According to LC-ωPBE, Ba2 Cu2 S1 Se1 Te1 (Cm) (remark: doubtful: it includes the strain energy of another functional's geometry) has an energy of mixing from Ba2Cu2SSe2 and Ba2Cu2STe2 in the C2/m structure of 7.708 meV/atom.